Calculated properties

At the mTASK level, Li9BiSb2 (Immm, orthorhombic) (+1.5% isotropic strain within the (001) plane) shows a harmonic mean of the directional hole effective masses of 0.351 m0.

According to LDA, SrGeF6 (R-3, rhombohedral) (remark: doubtful: it relaxed to a cell whose proportions differ from the given one's by over 8%) has a harmonic mean of the directional hole effective masses of 3.958 m0, a G_VRH of 12.08 GPa, an E_Hill of 33.60 GPa, an elastic stiffness coefficient c11 of 80.61 GPa and an elastic stiffness coefficient c12 of 44.31 GPa.